{"compound": "CuAgIn₅Sn", "space_group": "No. 99", "system": "superlattice with a 2 + 2 repeat", "method": "DFT (r2SCAN)", "density of states N(E) averaged over approximately EF ± 0.4 eV [states/eV per atom]": 0.351}
{"compound": "Ir₂Cu₃Ni₃", "space_group": "No. 10", "system": "superlattice with a 3 + 3 repeat", "method": "DFT (PBE)", "density of states N(E) averaged over approximately EF ± 0.4 eV [states/eV per atom]": 1.150, "spin polarization near the Fermi level [%]": -26.28, "maximum site-projected spin moment [μ_B]": 0.653}
{"compound": "WB₄", "space_group": "No. 71", "method": "DFT (PBE)", "density of states N(E) averaged over approximately EF ± 0.4 eV [states/eV per atom]": 0.104}
{"compound": "SnPbGeSi", "space_group": "No. 115", "system": "superlattice with a 2 + 2 repeat", "method": "DFT (PBE)", "remark": "doubtful: the k-mesh, or the interpolation on it, may be too coarse", "density of states N(E) averaged over approximately EF ± 0.4 eV [states/eV per atom]": 0.097}
{"compound": "TaNbC", "space_group": "No. 156", "method": "SCAN", "density of states N(E) averaged over approximately EF ± 0.4 eV [states/eV per atom]": 0.319}
{"compound": "PdPtGeSi", "space_group": "No. 31", "system": "superlattice with a 2 + 2 repeat", "method": "DFT (PBEsol)", "density of states N(E) averaged over approximately EF ± 0.4 eV [states/eV per atom]": 0.257}
{"compound": "CoPtNi₂", "space_group": "No. 10", "method": "DFT (PBE)", "density of states N(E) averaged over approximately EF ± 0.4 eV [states/eV per atom]": 1.283, "spin polarization near the Fermi level [%]": -64.40, "maximum site-projected spin moment [μ_B]": 1.816}
{"compound": "PbGePAs", "space_group": "Cm", "method": "DFT (PBEsol)", "density of states N(E) averaged over approximately EF ± 0.4 eV [states/eV per atom]": 0.361}